{"formula": "Si(100)-(2×1), with one H on each dimer atom", "case": "reaction Si-H* + SiMe3(NHSiMe3) → Si-NHSiMe3* + SiHMe3 (ligand's swap with surface hydrogen), 1.18 nm² cell", "xc": "HSE06-D3(BJ)//r2SCAN+rVV10", "remark": "its k-points omit Γ, so the gap may be too wide", "calculated E_LUMO − E_HOMO of the thin slab before the step (surface states counted) [eV]": 2.12, "highest occupied level of the slab relative to the vacuum level before the reaction [eV]": -5.50, "slab ε_LUMO referenced to the vacuum level (before reaction) [eV]": -3.38, "calculated band gap Eg of the thin slab with surface states at the transition-state geometry [eV]": 2.00, "calculated final-state band gap Eg of the thin slab (with surface states, without any gas-phase product) [eV]": 2.08, "vacuum-referenced highest occupied level of the reacted slab once any volatile product has desorbed [eV]": -5.10}
{"formula": "bare α-quartz SiO2(0001), closed by siloxane bridges", "case": "band of the rock of CH3 bonded to N (the 3rd highest in wavenumber of 4 such; one mode per cell) at the reacting site after the step SiMe3(NMe2) → SiMe3* + NMe2*, 1.4 nm² cell", "xc": "rev-vdW-DF2", "remark": "such values missed their lab check in r2SCAN+rVV10; the product may have lower forms", "harm. freq. [cm-1]": 1084}
{"formula": "monoclinic ZrO2", "case": "Zr-site W (W_Zr), charge 0, spin 1, about C1 symmetry, nucleus: O with 1 W at 2.15 Å and 3 Zr at 2.16 to 2.27 Å, 2.15 Å from the atom with the most spin", "xc": "r2SCAN on HSE06 geometries", "remark": "in a test radical the isotropic part was over 25% off the all-electron value", "isotropic part of the ¹⁷O hyperfine tensor [MHz]": -2.75, "¹⁷O anisotropic HFCC A_aniso (A∥ = A_iso + 2A_aniso) [MHz]": 1.92}
{"formula": "Zn_5 on Mo(110)-(2×1)-O (0.5 ML, threefold hollow sites)", "case": "lowest form found, unreacted with the surface", "xc": "r2SCAN+rVV10", "remark": "this method missed its lab check; a larger cell may hold a lower, longer shape; rests on an intact structure that is metastable against reacting with the surface; the flat form isn't level", "dissociation energy for loss of one atom as an isolated adatom [eV]": 0.51}
{"formula": "reaction Ru(acac)3* → Ru(CH3C(O)CC(CH3)O)(acac)2* + H* on Al-terminated RuAl(100) precovered with 2.5 CH3 per nm²", "case": "1.61 nm² cell, acac: acetylacetonate", "xc": "harmonic transition-state theory on RPBE//rev-vdW-DF2", "remark": "may be too fast, as any rise to the separated fragments isn't counted", "log10 kf(200 °C) in s⁻¹": -13.7, "log10 kf(300 °C) in s⁻¹": -9.1, "log10 kf(400 °C) in s⁻¹": -5.9}
{"formula": "ScAl2", "sg": "Fd-3m", "case": "free-standing 0.46 nm diameter [110] nanowire, 5 atoms per repeat, as Al3Sc2", "xc": "PBEsol on rescaled r2SCAN geometries", "remark": "this method missed its lab check on elements' work functions", "work function [eV]": 3.54}
{"formula": "Ga(CH3)3* on clean GaP(110)", "case": "coverage 0.80 per nm², reacted: split into GaC2H6 (on P) and CH3 (on Ga), 1 Ga-C bond opened", "xc": "ωB97M-V//r2SCAN+rVV10", "remark": "the same calculation in r2SCAN+rVV10 missed its lab check; other products may be lower", "reactive adsorption energy from the gas (negative if exothermic) [eV]": -1.63}
{"formula": "hexagonal La2O3", "case": "N–Si complex (N_O–Si_La), charge 0, on the O site with 4 La at 2.37 to 2.45 Å, atom: Si with 3 O at 1.68 to 1.71 Å, 1 N at 1.71 Å and 1 La at 3.19 Å, part of the defect", "xc": "r2SCAN", "ground-state partial charge on silicon from Bader analysis [e]": 3.08}
{"formula": "slab of Pca2_1 Hf0.5Zr0.5O2(001) in contact on both sides with the (001) surface of short-circuited nickel electrodes", "case": "10 cation planes thick, ordered alloy, fcc Ni strained to fit the film, abrupt single-domain model, polarization counted from cubic fluorite", "xc": "PBEsol on r2SCAN+rVV10 geometries", "remark": "the same calculation in r2SCAN+rVV10 missed its lab check; includes any change in the interface's bonding", "change in electron barrier height on polarisation reversal (pointing away from the electrode minus towards it) [eV]": -0.46}
{"formula": "2H-AlN", "case": "Li–Zn complex (Li_Al–Zn_Al), charge 0, spin 3/2, about Cs symmetry, nucleus: Al with 4 N at 1.87 to 1.89 Å, 1.89 Å from the atom with the most spin, mean of 2 alike, the higher in isotropic coupling's size of 2 such", "xc": "HSE06", "remark": "the isotropic part lacks core polarization", "²⁷Al Fermi contact coupling A_iso [MHz]": -9.24, "axial part b of the aluminum-27 hyperfine interaction (A∥ = A_iso + 2b) [MHz]": 0.38}
{"formula": "a-InGaZnO4 (low density, 4.75 g/cc)", "case": "O atom (neighbours Ga at 1.83 Å (which has 4 O), Zn at 1.96 Å (4 O), In at 2.18 Å (3 O); 3.1 Å from the defect) at an O vacancy holding one H (charge 0; as H on metal; the missing O was bonded to 2 In and 1 Zn; nearest metals In at 2.1 Å, Zn at 2.5 Å, In at 2.5 Å, Zn at 2.6 Å and Zn at 3.7 Å)", "xc": "HSE06 on r2SCAN geometries", "remark": "not checked against measurements; a learned potential made the glass; this form is never the stable one in HSE06", "¹⁷O Fermi contact term [MHz]": -81.0, "principal ¹⁷O hyperfine coupling constant of smallest magnitude [MHz]": -68.0, "intermediate-magnitude principal component of the oxygen-17 hyperfine interaction [MHz]": -69.0, "principal value of A(¹⁷O) with the largest magnitude [MHz]": -106}
{"formula": "monoclinic HfO2", "case": "La–Zr complex (La_Hf–Zr_Hf), charge 0, spin 1/2, about C1 symmetry, nucleus: Hf with 7 O at 2.02 to 2.46 Å, 2.04 Å from the atom with the most spin", "xc": "r2SCAN on HSE06 geometries", "spin density integrated over the atom's Voronoi cell [electrons]": -0.013}